Calculated properties

Within DFT (r2SCAN), RuRhCo₂Ni (Cm) is found to have a V/N of 12 Å³ per atom. A sheet of MnSeTe (P3m1) (3 layers) was studied in rVV10 (remark: doubtful), where its workfunction equals 4.7 eV. Within PET-OMat-S (machine-learned potential), the (100) face of Ir₅Co₄ (I4/mmm) (7.8 Å film) (remark: not the ground state) is found to have a surface energy γ of 2.7 J m⁻². Within optB88-vdW, Ce replacing Ti (12-fold site) in Ti₅Se₄ (I4/m) (1 in 15) is found to have a density of electronic states g(E) within roughly 0.4 eV on either side of the Fermi level of 0.745 states/eV per atom.